Computed values

| Crystal | Space group | Case | Method | Remark | Result |
|---|---|---|---|---|---|
| TiSi | Pnma | La on Ti's site, rich limits set by the pure elements or spontaneous vacancies, ignoring other compounds | RPBE on r2SCAN geometries | not checked against measurements | heat of solution of bulk lanthanum at the Ti-rich limit 2.91 eV; heat of solution of bulk lanthanum at the Si-rich limit 1.43 eV |
| chlorine incorporated in place of oxygen in an amorphous oxide of In, Ga and Zn in the atomic ratio 1:1:2 | - | - | HSE06 (relaxed in HSE06) | a learned potential made the glass; not checked against measurements; the sites that gave a value needn't be typical | standard deviation over sites of the Fermi level, counted upwards from the conduction band minimum, at which the ion takes two electrons and parts into a neutral O vacancy and a distant ion (charge +1) 0.24 eV |
| AlH(CH₃)₂* dissociation to Al(CH₃)₂* and H* on the Al/Sc-terminated Al₃Sc(111) surface with 10.3 preadsorbed Sc atoms per nm² | - | 1.16 nm² cell | optB88-vdW//rev-vdW-DF2 | this method puts whole depositions too far uphill; the program warned about an electronic state; it may split as it lands | reaction energy E_rxn, non-interacting separate adsorbates -0.51 eV |
| CoSi | P213 | Cl trapped at a vacancy of Co, Cl next to 5 Si and 2 Co | r2SCAN | rough, from a coarse k-mesh | relaxation volume 11.5 Å3 |
| gaseous InMe3(NMe3) | - | name: trimethyl(trimethylamine)indium | binary-encounter-Bethe (BEB) theory on G0W0 levels//ωB97X-D3(BJ) | not checked against measurements | energy of the electron-impact ionisation cross-section maximum 73 eV |
| Rh(cyclo[CCH₂CH₂CHCHCH₂CH₂CH])* → Rh* + cyclo[CCH₂CH₂CHCHCH₂CH₂CH]* on Rh(211) with 15.0 O/nm² preadsorbed | - | 1.07 nm² cell | optB88-vdW//rev-vdW-DF2 | the same calculation in rev-vdW-DF2 missed its lab check on clean surfaces' barriers; the surface itself rearranges; the search may have missed a lower arrangement of the layer; a lower path may have been missed; only an estimate, as no saddle converged | forward barrier Ea,fwd, referenced to the adsorbed reactant 1.31 eV |
| Si₂H₆ on CoSi₂(111), Si-terminated, precovered with iPr-amd (1.3 nm⁻²) | - | 1.49 nm² cell, iPr-amd: N,N'-diisopropylacetamidinate | optB88-vdW//rev-vdW-DF2 | the same calculation in rev-vdW-DF2 missed its lab check on clean surfaces; the clean surface's cell may differ in width | shift in adsorption energy vs. the clean surface (positive if weaker) -0.02 eV |
| AlH3(N(CH3)3) adsorbed on Al-terminated θ-CuAl2(001) precovered with 1.1 hfac per nm² | - | 1.83 nm² cell, hfac: hexafluoroacetylacetonate | r2SCAN+rVV10//rev-vdW-DF2 | the same calculation in rev-vdW-DF2 missed its lab check on clean surfaces | adsorption energy (negative values indicate binding) -2.19 eV |
| N₂H₄ on the Ti-ended clean TiN(111) slab | - | coverage 1.08 per nm², intact | r2SCAN+rVV10 | the slab's magnetism is unchecked; the slab's magnetism is probably much exaggerated; at best metastable, as a reacted form is lower in r2SCAN+rVV10 | surface deformation energy 0.05 eV; E_def(adsorbate) 0.42 eV; interaction energy of adsorbate and substrate frozen in their adsorbed geometries -2.30 eV; dispersion component of the adsorption energy from the nonlocal correlation functional -0.28 eV; ΔZPE_ads 0.00 eV; highest harmonic wavenumber of the adsorbate 3450 1/cm |
| Pd₂Al₃ | P3̄m1 | freestanding [101̄0]-oriented nanowire, 1.03 nm in diameter,, 38 atoms per repeat, as Al22Pd16 | PBEsol on rescaled r2SCAN geometries | - | density of states at the Fermi level 0.323 states/(eV atom) |
| Pt substituting for Ta in amorphous Ru₃₇Ta₃₇N₂₆ | - | mean over sites | PBEsol on r2SCAN geometries | not checked against measurements; a learned potential made the glass; only 2 sites gave a value | formation energy of the substitutional atom, bulk Pt and Ta references 1.95 eV |
| Si(OH)₂(CH₃)(OSiH₃) + H₂O₂ reaction yielding Si(OH)₂(OCH₃)(OSiH₃) + H₂O in water | - | undissociated molecules at 1 mol/L in pure water, no explicit solvent | LC-ωPBE-D3(BJ)/SMD//B3LYP-D4 | checked against only a few measurements | Gibbs free energy of reaction at 25 °C -326.1 kJ mol⁻¹ |